DFT results

* TiTaCN [R3m, no. 160]: PBEsol volume 10.2 Å³ per atom